formula & symmetry & case & functional & remark & result \\
\hline
wolframite-type GaNbO$_4$ & - & Mo$_\text{Nb}$ defect, 1 in 8 & HISS & doubtful & calculated largest spacing between adjacent energy levels near the Fermi level 2.933 eV \\
BaMnFeAs$_2$ & I-4m2 & - & PBEsol & doubtful & transverse wave speed c$_T$ in a polycrystalline solid 2.369 km/s; Debye characteristic temperature from elastic data 288.3 K \\